Computed values

| Compound | Space group | Method | Result | observed |
|---|---|---|---|---|
| NaHBrCl | Cm | r2SCAN+rVV10 shifted to the HSE06 gap | principal refractive index at 589 nm (axis close to the bc-plane normal) 1.59; refractive index nb at 589 nm 1.59; refractive index n for 589 nm light polarised at 3° to the c axis 1.90 | - |
| Ca6AsN2Br3 | C2/m | r2SCAN shifted to the HSE06 gap | refractive index at 589 nm normal to the ab plane 2.31; refractive index nb at 589 nm 2.34; refractive index along the a axis at 589 nm 2.35 | - |
| C20H14CdO10 | P-1 | r2SCAN+rVV10 shifted to the HSE06 gap | 589 nm refractive index along an indicatrix axis inclined at 8° to b 1.56; real part of the refractive index at 589 nm with the electric field 30° off the a axis 1.92; refractive index n for 589 nm light polarised at 25° to the c axis 2.30 | - |
| PbSe | P63/mmc | r2SCAN+rVV10 shifted to the HSE06 gap | no(589 nm) 4.68; refractive index n in the crystallographic c direction at λ = 589 nm 6.38 | PbSe (Fm-3m): refractive index = 4.64 (at 826.6 nm), refractive index = 4.624 (at 1060 nm) |
| C16H14ClNO4 | P-1 | r2SCAN+rVV10 shifted to the HSE06 gap | 589 nm refractive index along an indicatrix axis inclined at 45° to b 1.60; 589 nm refractive index along an indicatrix axis inclined at 50° to b 1.93; real part of the refractive index at 589 nm with the electric field 41° off the a axis 2.03 | - |
| RbOsOCl4 | C2/m | r2SCAN+rVV10 shifted to the HSE06 gap | principal refractive index at 589 nm (axis close to the bc-plane normal) 2.14; refractive index n for 589 nm light polarised at 7° to the c axis 2.22; refractive index nb at 589 nm 5.78 | - |
| Na3Nd2AcTe6 | C2/m | r2SCAN+rVV10 shifted to the HSE06 gap | refractive index at 589 nm normal to the ab plane 2.76; refractive index nb at 589 nm 2.99; refractive index along the a axis at 589 nm 2.99 | - |
| CdBeBr4 | P-42c | r2SCAN+rVV10 shifted to the HSE06 gap | no(589 nm) 1.90; refractive index n in the crystallographic c direction at λ = 589 nm 1.89 | - |
| La2WO6 | P212121 | r2SCAN shifted to the HSE06 gap | refractive index along the a axis at 589 nm 2.15; refractive index nb at 589 nm 2.11; refractive index n in the crystallographic c direction at λ = 589 nm 2.13 | - |
| C6H6CdCl2N4 | P21/c | r2SCAN+rVV10 shifted to the HSE06 gap | refractive index n for 589 nm light polarised at 23° to the c axis 1.63; refractive index nb at 589 nm 1.87; real part of the refractive index at 589 nm with the electric field 30° off the a axis 2.12 | - |
| BaPtF6 | R-3m | r2SCAN shifted to the HSE06 gap | no(589 nm) 1.66; refractive index n in the crystallographic c direction at λ = 589 nm 1.71 | - |
| Ba2MgBi2 | Ibam | r2SCAN+rVV10 shifted to the HSE06 gap | refractive index along the a axis at 589 nm 4.09; refractive index nb at 589 nm 4.19; refractive index n in the crystallographic c direction at λ = 589 nm 3.82 | - |
| BiSe2 | P1 | r2SCAN+rVV10 shifted to the HSE06 gap | refractive index n for 589 nm light polarised at 14° to the c axis 4.60; 589 nm refractive index along an indicatrix axis inclined at 43° to b 5.18; real part of the refractive index at 589 nm with the electric field 31° off the a axis 5.25 | - |
| Na2Rh2NpS6 | C2/m | r2SCAN shifted to the HSE06 gap | refractive index at 589 nm normal to the ab plane 2.64; n(589 nm, E nearly ⊥ ac) 3.20; real part of the refractive index at 589 nm with the electric field 5° off the a axis 3.22 | - |
| Rb3NaV2O7 | C2/m | r2SCAN shifted to the HSE06 gap | refractive index n for 589 nm light polarised at 34° to the c axis 1.74; refractive index nb at 589 nm 1.84; real part of the refractive index at 589 nm with the electric field 24° off the a axis 1.85 | - |
| Sn4OS3 | Pmn21 | r2SCAN+rVV10 shifted to the HSE06 gap | refractive index along the a axis at 589 nm 4.33; refractive index nb at 589 nm 3.90; refractive index n in the crystallographic c direction at λ = 589 nm 3.69 | - |
| CsTl2Br2Cl | I4/mmm | r2SCAN+rVV10 shifted to the HSE06 gap | no(589 nm) 2.08; refractive index n in the crystallographic c direction at λ = 589 nm 2.02 | - |
| Na6RuF12 | P-1 | r2SCAN shifted to the HSE06 gap | real part of the refractive index at 589 nm with the electric field 44° off the a axis 1.52; 589 nm refractive index along an indicatrix axis inclined at 47° to b 1.54; 589 nm refractive index along an indicatrix axis inclined at 45° to b 2.10 | - |
| KY2CuBr8 | P-1 | r2SCAN+rVV10 shifted to the HSE06 gap | real part of the refractive index at 589 nm with the electric field 40° off the a axis 1.81; refractive index n for 589 nm light polarised at 15° to the c axis 1.86; 589 nm refractive index along an indicatrix axis inclined at 15° to b 1.89 | - |
| Ca2MgTeO6 | C2/m | r2SCAN shifted to the HSE06 gap | real part of the refractive index at 589 nm with the electric field 54° off the a axis 1.84; refractive index nb at 589 nm 1.84; refractive index n for 589 nm light polarised at 19° to the c axis 1.86 | - |
| BaAuH2 | P21/c | r2SCAN shifted to the HSE06 gap | refractive index n for 589 nm light polarised at 14° to the c axis 2.76; refractive index nb at 589 nm 2.96; real part of the refractive index at 589 nm with the electric field 12° off the a axis 3.10 | - |
| CsBaScBr6 | P-31c | r2SCAN+rVV10 shifted to the HSE06 gap | no(589 nm) 1.76; refractive index n in the crystallographic c direction at λ = 589 nm 1.74 | - |
| SrCaAsCl | R3m | r2SCAN+rVV10 shifted to the HSE06 gap | no(589 nm) 2.82; refractive index n in the crystallographic c direction at λ = 589 nm 2.57 | - |
| Ag3ScCl6 | R-3 | r2SCAN shifted to the HSE06 gap | no(589 nm) 1.99; refractive index n in the crystallographic c direction at λ = 589 nm 1.97 | - |
| CeThN2Te | I4mm | r2SCAN shifted to the HSE06 gap + SOC | no(589 nm) 3.72; refractive index n in the crystallographic c direction at λ = 589 nm 3.66 | - |
| K3H2At3 | P-1 | r2SCAN+rVV10 shifted to the HSE06 gap | refractive index n for 589 nm light polarised at 18° to the c axis 1.80; 589 nm refractive index along an indicatrix axis inclined at 43° to b 1.81; real part of the refractive index at 589 nm with the electric field 51° off the a axis 1.83 | - |
| SrZrTeO6 | P312 | r2SCAN shifted to the HSE06 gap | no(589 nm) 1.89; refractive index n in the crystallographic c direction at λ = 589 nm 1.78 | - |
| CaLaCuTeSe2 | Cmcm | r2SCAN+rVV10 shifted to the HSE06 gap | refractive index along the a axis at 589 nm 2.97; refractive index nb at 589 nm 2.98; refractive index n in the crystallographic c direction at λ = 589 nm 3.01 | - |
| CdNiF5 | C2/c | r2SCAN+U shifted to the HSE06 gap | refractive index n in the crystallographic c direction at λ = 589 nm 1.59; refractive index nb at 589 nm 1.72; refractive index at 589 nm normal to the bc plane 1.88 | - |
| TlAg2SbCl6 | R-3 | r2SCAN+rVV10 shifted to the HSE06 gap | no(589 nm) 2.23; refractive index n in the crystallographic c direction at λ = 589 nm 2.27 | - |
| ordered In2.5Ga0.5F4 | I-4 | r2SCAN shifted to the HSE06 gap | no(589 nm) 2.30; refractive index n in the crystallographic c direction at λ = 589 nm 2.29 | - |
| Cs2ThI2Br4 | I4/mmm | r2SCAN+rVV10 shifted to the HSE06 gap | no(589 nm) 1.91; refractive index n in the crystallographic c direction at λ = 589 nm 1.96 | - |